DFT results

formula  system  theory  remark  result
fluorinated β-Ga2O3(010), with 2.9 terminal F and 8.7 bridging F per nm²  surface Ga atom (bonded to 3 O and F; 3.0 Å below the surface's top heavy atom; one of 4 alike)  r2SCAN+rVV10  the surface is metastable, as it has a lower form  shortest Ga–O bond length 1.80 Å; longest Ga–O bond length 1.84 Å; internuclear distance of the gallium-fluorine bond 1.83 Å
amorphous InGaZnO4 with 6.9 OH groups/nm²  surface Ga atom (bonded to 3 O, and to O of the adsorbate; 1.2 Å below the adsorbate-free surface's top heavy atom) beside reacted MeOH (split into CH3O (on Ga) and H (on O)), coverage 0.86 per nm²  r2SCAN+rVV10  one small patch, and a learned potential made the glass; the surface is metastable, as it has a lower form; other products may be lower  shortest Ga–O bond length 1.82 Å; longest Ga–O bond length 1.91 Å; r(Ga_surf–O_ads) 1.84 Å